DFT results

r2SCAN+U gives copper nickel oxide (Cu2NiO4) (Fdd2, #43) a nearest neighbours (Cu–O) of 1.81 Å and a nearest neighbours (Ni–O) of 2.01 Å.

r2SCAN meta-GGA gives BiHgOS (C2, #5) a hole mass (along b) of 0.63 m_e, a hole mass (at 29° from [101]) of 5.5 m_e and a hole mass (at 11° from [10−1]) of 8.0 m_e.

r2SCAN+U predicts that strontium cobalt oxide (Sr2CoO4) (Pmmn, #59) has a nearest neighbours (Co–O) of 1.78 Å and a nearest neighbours (Sr–O) of 2.45 Å.

r2SCAN+rVV10 shifted to the HSE06 gap predicts that C17H17N3Zn (C2/c, #15) has a refractive index at 589 nm (at 56° from c) of 1.62, a refractive index at 589 nm (along b) of 2.15 and a refractive index at 589 nm (at 18° from a) of 2.17.